DFT results

Ba2Sr2CaO5 (Cm, #8) by rigid-ion Morse (force field) -> volume 17.8 Å³ per atom
Cu3S (Cmcm, #63) by DFT (PBEsol) -> volume 12.7 Å³ per atom